Calculated properties

Calculations on C20H18N4 (P-1, no. 2) with r2SCAN+D3(BJ) (remark: without LO-TO splitting) yield a top zone-centre optical mode of 3203 cm⁻¹.
Calculations on ordered Ta0.5Nb0.5S2 (R3m, no. 160) with HSE06+D3(BJ) yield a ΔEf of -1.26 eV atom⁻¹.